Calculations on ordered Zr5Sn1.5Si1.5 (space group P-62m) with the learned potential PET-MAD, at its own relaxed structure and not DFT's yield a V0 (MLIP-relaxed structure) of 21.05 A^3/atom, an E_f (MLIP energies, MLIP-relaxed geometries) of -0.710 eV/atom and a machine-learned force field energy above the hull of competing phases at MLFF-optimised geometries of 73 meV/atom.
Calculations on Zr2Ga (space group I4/mcm) with r2SCAN meta-GGA yield a modulus of rigidity of 58 GPa and a Young's modulus E of 149 GPa.
Calculations on MgNb4Sn2Si (space group I4/mcm) with r2SCAN meta-GGA yield a volume of 18 A^3/atom.
Calculations on a (103)-oriented surface of CaCu2Si2 (space group I4/mmm) with r2SCAN meta-GGA yield an E_vac − EF of 3.9 eV.
Calculations on InGeAsO6 (space group P312) with r2SCAN meta-GGA yield a magnetization M of 0.0 μB per atom.
With r2SCAN meta-GGA, we obtain for the (110) surface of PtGe2 (space group Pnnm) a specific surface energy of 1.0 J m-2.
Calculations on Y3Al4C5 (space group P3m1) with r2SCAN meta-GGA yield a formation enthalpy of -0.4 eV/atom.
With r2SCAN meta-GGA, we obtain for Ni2Pd2Bi3Sb (space group Pmm2) a magnetization M of 0.0 μB per atom.
Calculations on PuNiSi3 (space group I4mm) with r2SCAN meta-GGA yield a volume of 16 A^3/atom.
Calculations on Tl2BaF4 (space group I4/mmm) with DD-RSH-CAM with spin-orbit coupling yield a computed difference between the lowest direct and fundamental band gaps (E_dir − Eg) in DD-RSH-CAM of 0.86 eV.
Calculations on BaSi4O9 (space group P-6c2) with DFT (PBEsol) yield a formation enthalpy of -2.9 eV/atom.
Calculations on a (001)-oriented surface of BaLaRh2Si2 (space group Pmma) with r²SCAN+rVV10 yield a specific surface energy of 0.4 J m-2.